PBEsol+SOC run on iron(II) pyrophosphate (Fe₂P₂O₇) (space group C2/m, monoclinic) finished: magnetic moment = 0.73 Bohr magnetons per atom
MACE-MPA-0 (machine-learned potential) run on Zr₃AuN (space group Pm3̄m, cubic) finished: v_L (polycrystal) = 4.895 km s⁻¹, transverse elastic wave velocity in the polycrystal = 2.522 km s⁻¹, Debye temperature (elastic) = 323.1 K
r2SCAN+rVV10 run on Ti2CrMn2Fe (space group C2/m), on the lattice of Zr2CrMn2Fe (remark: doubtful) finished: magnetic moment = 1.25 Bohr magnetons per atom
DFT-LDA run on Zr3MoRu2 (space group P4/mmm) finished: volume per atom = 16.9 A^3/atom
HSE06 hybrid DFT run on Li₂BeSiTe₄ (space group I4̄, tetragonal), at 4 GPa finished: calculated band gap = 2.00 eV
PET-MAD-S 1.6 (machine-learned potential) run on LuFCl₂ (space group C2/c, monoclinic) finished: formation energy per atom = -3.16 eV per atom
GGA-PBEsol run on KGeSb (space group P3m1, trigonal) finished: lowest ω_opt(Γ) (< 0 if imaginary) = 86.07 cm⁻¹, orientation-averaged phonon thermal conductivity at room temperature = 2.481 W/mK, phonon thermal conductivity perpendicular to the c-axis at room temperature = 2.726 W/mK, lattice thermal conductivity in the c direction at room temperature = 1.991 W/mK, average κ_L at room temperature (isotopically pure) = 2.515 W/mK
GGA-PBEsol run on LaBiO₃ (space group R3̄, rhombohedral), at 2 GPa finished: volume per atom = 16.3 A^3/atom
HSE06 hybrid DFT run on BaCaIrAgN (space group Imma, orthorhombic), +1% biaxial strain in the (001) plane (remark: without LO-TO splitting) finished: highest-frequency Γ mode without LO–TO splitting = 774 cm⁻¹
r2SCAN meta-GGA run on rutile ruthenium(IV) oxide, +1.5% uniaxial strain along [100], other dimensions held finished: electronic density of states near the Fermi level (within about 0.2 eV) = 0.523 states/eV per atom, isotropically averaged Drude plasma energy = 3.394 eV, product of resistivity and electron mean free path, averaged over directions = 13.78 10⁻¹⁶ Ω m², total energy per atom referenced to zero strain = 2.385 meV/atom, applied uniaxial stress (σ > 0 for tension) = 4.833 GPa; vs expt.: unstrained RuO2 (P42/mnm): plasma energy 5.22 eV (Drude term of Drude-Lorentz fit, bulk)
r2SCAN meta-GGA run on BeCdGe₂Sb₄ (space group I4̄, tetragonal) (remark: without LO-TO splitting) finished: highest-frequency Γ mode without LO–TO splitting = 440 cm⁻¹
PET-OMAD-S (machine-learned potential) run on ordered Hg₀.₈Zn₀.₂S₀.₆Se₀.₄ (space group R3m, rhombohedral) finished: isotropic shear modulus μ (Hill approximation) = 16.42 GPa, Hill-averaged Young's modulus = 44.93 GPa, C11 = 82.61 GPa, C12 = 43.90 GPa, C13 = 40.58 GPa, C33 = 95.52 GPa
DFT-LDA run on ordered Al₀.₅In₀.₅GaS₂Se (space group P1, triclinic), +2.4% uniaxial strain along [010], other dimensions held finished: calculated E_g^dir = 0.684 eV
GGA-PBEsol run on ordered Ga₀.₅Al₁.₅NSb (space group Cmm2, orthorhombic) (remark: without LO-TO splitting) finished: highest-frequency Γ mode without LO–TO splitting = 746 cm⁻¹
GGA-PBEsol run on rubidium hexafluoroantimonate (RbSbF₆) (space group Fm3̄m, cubic) finished: calculated band gap = 5.42 eV
DFT-LDA run on Pb₃Sn₂S₃Se₂ (space group R3m, rhombohedral), at 1 GPa finished: volume per atom = 24.9 A^3/atom